formula	space group	case	measured	functional	D(E) averaged from about 0.4 eV below to about 0.4 eV above E$_{F}$ [states/eV per atom]	spin polarisation of the electronic states near the Fermi level [%]	maximum spin magnetic moment on a single atom [μB]	uniaxial tensile stress (negative in compression) [GPa]
CaFe$_{2}$O$_{4}$	Cmcm	under uniaxial strain of -2% in the [001] direction	unstrained CaFe2O4 (Pnma): ordered moment = 4 μB (for Fe, 4.2 K)	PBEsol	0.660	-32.02	2.914	-3.167